Calculated properties

MoPd4Pt3 (Pmmn)
functional: DFT-r2SCAN
field gradient Vzz (Mo): -2.52 ×10²¹ V/m²
field gradient's asymmetry (Mo): 0.42
quadrupole coupling size (Mo): 1.34 MHz
highest NQR line (Mo): 0.390 MHz